DFT results

Within MS-B86bl, Ag₃Ba₂Se₂Te₂ (I4/mmm) (remark: doubtful: it includes the strain energy of another functional's geometry) is found to have an E_f of -0.76 eV per atom.